First-principles data

zinc-blende GaAs, substitutional Nb impurity at the Ga site (Nb_Ga), charge q = 0, 2S = 2, n_def = 1×10²⁰ cm⁻³ / HSE06 (partly with r²SCAN force constants) + T-matrix and Boltzmann transport (remark: the same calculation in r2SCAN missed its lab check; leaves out scattering by the defect's spin or reorientation; from a small supercell, whose images affect the defect strongly) / phonon thermal conductivity at room temperature with mean free paths limited to 20 nm by boundary scattering: 6.33 W m⁻¹ K⁻¹ / phonon thermal conductivity at room temperature with mean free paths limited to 100 nm by boundary scattering: 13.0 W m⁻¹ K⁻¹ / phonon thermal conductivity at room temperature with mean free paths limited to 1000 nm by boundary scattering: 23.1 W m⁻¹ K⁻¹
bixbyite In2O3 in Ia-3, substitutional Pd impurity at the In site (Pd_In), +1 charge state on the S6 indium site, excluding phonon scattering by free carriers / PBEsol (partly with r²SCAN force constants) + T-matrix and Boltzmann transport (remark: the same calculation in r2SCAN missed its lab check on dopants that give free carriers; the defect's scattering is probably a little low) / kL (300 K, defect conc. 1e17 cm⁻³): 12.8 W m⁻¹ K⁻¹ / lattice thermal conductivity at room temperature for a defect concentration of 1 × 10¹⁸ cm⁻³: 12.8 W m⁻¹ K⁻¹ / lattice thermal conductivity at room temperature for a defect concentration of 1 × 10¹⁹ cm⁻³: 12.7 W m⁻¹ K⁻¹ / lattice thermal conductivity (LTC) with 1 × 10^20 defects/cm^3 at room temperature: 12.1 W m⁻¹ K⁻¹ / phonon heat conductivity for 1 × 10²¹ defects per cubic centimeter at room temperature: 9.16 W m⁻¹ K⁻¹
cubic AlP, substitutional Si impurity at the P site (Si_P), charge state -1, free-carrier scattering neglected / r²SCAN + T-matrix and Boltzmann transport (remark: this method missed its lab check on dopants that give free carriers; the defect's scattering is probably a little low; the change in the bonds probably reaches beyond the atoms calculated) / kL (300 K, defect conc. 1e17 cm⁻³): 106 W m⁻¹ K⁻¹ / lattice thermal conductivity at room temperature for a defect concentration of 1 × 10¹⁸ cm⁻³: 106 W m⁻¹ K⁻¹ / lattice thermal conductivity at room temperature for a defect concentration of 1 × 10¹⁹ cm⁻³: 104 W m⁻¹ K⁻¹ / lattice thermal conductivity (LTC) with 1 × 10^20 defects/cm^3 at room temperature: 90.5 W m⁻¹ K⁻¹ / phonon heat conductivity for 1 × 10²¹ defects per cubic centimeter at room temperature: 56.3 W m⁻¹ K⁻¹
4H-SiC in P6_3mc, interstitial Li atom (Li_i), 4H polytype, +1 charge state, defect concentration 1×10²⁰ cm⁻³, free-carrier scattering neglected / PBEsol (partly with r²SCAN force constants) + T-matrix and Boltzmann transport (remark: the same calculation in r2SCAN missed its lab check on dopants that give free carriers; the defect's scattering is probably a little low) / phonon thermal conductivity normal to the c-axis at room temperature: 362 W m⁻¹ K⁻¹ / κL ∥ c at room temperature: 312 W m⁻¹ K⁻¹
α-Al2O3 in R-3c, substitutional Li impurity at the Al site (Li_Al), charge state -2, free-carrier scattering neglected, defect concentration 1 × 10²⁰ cm⁻³, directionally averaged / r²SCAN + T-matrix and Boltzmann transport (remark: this method missed its lab check on dopants that give free carriers; the defect's scattering is probably a little low) / phonon thermal conductivity at room temperature with mean free paths limited to 20 nm by boundary scattering: 11.8 W m⁻¹ K⁻¹ / phonon thermal conductivity at room temperature with mean free paths limited to 100 nm by boundary scattering: 19.7 W m⁻¹ K⁻¹ / phonon thermal conductivity at room temperature with mean free paths limited to 1000 nm by boundary scattering: 29.5 W m⁻¹ K⁻¹
wurtzite BeO in P6_3mc, substitutional Mg impurity at the Be site (Mg_Be), charge state -2, free-carrier scattering neglected, defect concentration 1 × 10²⁰ cm⁻³ / HSE06 (partly with r²SCAN force constants) + T-matrix and Boltzmann transport (remark: the same calculation in r2SCAN missed its lab check on dopants that give free carriers; the defect's scattering is probably a little low) / phonon thermal conductivity normal to the c-axis at room temperature: 87.3 W m⁻¹ K⁻¹ / κL ∥ c at room temperature: 103 W m⁻¹ K⁻¹
zinc-blende BN, substitutional C impurity at the B site (C_B), charge state q = 0, spin S = 1/2, defect density 1×10²⁰ cm⁻³ / PBEsol (partly with r²SCAN force constants) + T-matrix and Boltzmann transport (remark: the same calculation in r2SCAN missed its lab check; leaves out scattering by the defect's spin or reorientation) / κ_lat at room temperature with the defects modeled as pure mass disorder: 866 W m⁻¹ K⁻¹ / κ_lat at room temperature with the defect modeled as a pure force-constant perturbation: 634 W m⁻¹ K⁻¹
zinc indium gallium oxide ZnInGaO4 in R3m, substitutional P impurity at the In site (P_In), orientationally averaged, ordered configuration, +2 charge state, without scattering by free carriers / r²SCAN + T-matrix and Boltzmann transport (remark: this method missed its lab check on dopants that give free carriers; the defect's scattering is probably a little low; the real, disordered material conducts heat much less well) / kL (300 K, defect conc. 1e17 cm⁻³): 24.8 W m⁻¹ K⁻¹ / lattice thermal conductivity at room temperature for a defect concentration of 1 × 10¹⁸ cm⁻³: 24.7 W m⁻¹ K⁻¹ / lattice thermal conductivity at room temperature for a defect concentration of 1 × 10¹⁹ cm⁻³: 24.0 W m⁻¹ K⁻¹ / lattice thermal conductivity (LTC) with 1 × 10^20 defects/cm^3 at room temperature: 20.1 W m⁻¹ K⁻¹ / phonon heat conductivity for 1 × 10²¹ defects per cubic centimeter at room temperature: 11.4 W m⁻¹ K⁻¹